Simulation summary

When CuInSeS (space group P-4, No. 81) is calculated with PET-MAD-S 1.6 (machine-learned potential), the formation energy is -0.60 eV per atom. We ran r2SCAN+SOC on CaAl<sub>2</sub>Sb (space group P4/mmm, No. 123) and found that its formation energy is -0.23 eV per atom. When Y2Co3NiSi4 (space group C222) is calculated with r2SCAN (remark: doubtful: it includes the strain energy of another functional's geometry), the formation energy is -0.80 eV per atom. We ran SevenNet-l3i5 (machine-learned potential) on HgTl2PbBr4 (space group C2/m) (remark: doubtful: it relaxed to a cell whose proportions differ from the given one's by over 8%) and found that its formation energy is -0.82 eV per atom. When LaMnCoP2 (space group F222) is calculated with PBEsol, the formation energy is -1.08 eV per atom. We ran PBEsol on Ti<sub>3</sub>Al<sub>4</sub> (space group I4/mmm, No. 139) and found that its formation energy is -0.21 eV per atom. We ran WC on CaMg2S3 (space group C2/m) and found that its formation energy is -1.82 eV per atom. When PbSb<sub>2</sub>S<sub>4</sub> (space group R-3m, No. 166) is calculated with r2SCAN+rVV10, the formation energy is -0.41 eV per atom. When C16H28AgN2O2 (space group C2/c) is calculated with r2SCAN (remark: doubtful: it includes the strain energy of another functional's geometry), the formation energy is -0.18 eV per atom. We ran PBEsol on CsGaSe<sub>2</sub> (space group C2/c, No. 15) and found that its formation energy is -0.97 eV per atom. When In<sub>3</sub>BAs<sub>4</sub> (space group Imm2, No. 44) is calculated with r2SCAN, the formation energy is 0.11 eV per atom. When KHI2 (space group R-3m) is calculated with PET-OMat-S+D3(BJ) (machine-learned potential), the formation energy is -0.94 eV per atom. When HfV<sub>2</sub>SiC<sub>4</sub> (space group P3m1, No. 156) is calculated with PBEsol, the formation energy is 0.00 eV per atom. When TaVSi<sub>2</sub> (space group R-3m, No. 166) is calculated with PET-MAD-S 1.6 (machine-learned potential), the formation energy is -0.05 eV per atom. We ran WC on HgSnAs (space group C2, No. 5) (remark: doubtful: it includes the strain energy of another functional's geometry) and found that its formation energy is 0.08 eV per atom. We ran OFR2 on LaZn<sub>2</sub>In (space group Fm-3m, No. 225) (remark: doubtful: it includes the strain energy of another functional's geometry) and found that its formation energy is -0.38 eV per atom.